Calculated properties

crystal; case; theory; remark; log10 of the backward rate constant in s⁻¹ (300 °C, per site at unit coverages)
reaction Ru(C6H6)(chd)* + O* → Ru(cyclo[CH2CHCHCHCHCH])(C6H6)* + OH* on Ru(10-11); chd: 1,3-cyclohexadiene; harmonic transition-state theory on optB88-vdW//rev-vdW-DF2; "the same calculation in rev-vdW-DF2 missed its lab check on barriers; an adsorbate's ring lies on the surface, and has nearly left its metal"; -29.2
the reaction CCHCH2CCCHCHC* → CCH2CHC* + CCHCHC* on Rh(211) precovered with 5.6 O per nm²; 1.07 nm² cell; harmonic transition-state theory on rev-vdW-DF2; "this method missed its lab check on clean surfaces' barriers; the layer rearranges into a higher form than its reference, and a lower one may exist; the barrier may be too high, as the path starts above the reactants' lowest state; the saddle has no imaginary mode on a rigid slab; the surface itself rearranges; the search may have missed a lower arrangement of the layer"; -1.6